Computed values

compound, space group, system, theory, result
MgLa2MoO6, "R-3, no. 148", -, vdW-DF2, electronic density of states near the Fermi level (within about 0.4 eV) 0.330 states/eV per atom; spin polarization P close to the Fermi level 97.55 %; max. atomic spin moment ms 1.502 μB
SrFeGa4, "Pmma, no. 51", -, HSE, electronic density of states near the Fermi level (within about 0.4 eV) 0.316 states/eV per atom; spin polarization P close to the Fermi level -18.99 %; max. atomic spin moment ms 2.701 μB
YPt6Ga, "P4/mmm, no. 123", "Cu on the Pt site (Cu_Pt) (next to 2 Ga, 8 Pt and 2 Y), 1 out of 24", HISS, electronic density of states near the Fermi level (within about 0.4 eV) 0.372 states/eV per atom
CrB-type ScSi, "Cmcm, no. 63", "Be on the Si site (Be_Si), 1 out of 14", MS1, electronic density of states near the Fermi level (within about 0.4 eV) 0.505 states/eV per atom